First-principles data

formula, functional, remark, Allen–Feldman thermal conductivity κ_AF at T = 100 K [W/mK], Allen–Feldman thermal conductivity κ_AF at T = 150 K [W/mK], Allen–Feldman thermal conductivity κ_AF at T = 200 K [W/mK], Allen–Feldman thermal conductivity κ_AF at T = 250 K [W/mK], Allen–Feldman thermal conductivity κ_AF at T = 400 K [W/mK], Allen–Feldman thermal conductivity κ_AF at T = 500 K [W/mK]
melt-quenched amorphous 69.9HfO2-20.5La2O3-9.6SrO (mol%), r²SCAN+rVV10, a learned potential made the glass; this method failed its lab check; its conductivities tend to be low, 0.401, 0.534, 0.629, 0.694, 0.795, 0.824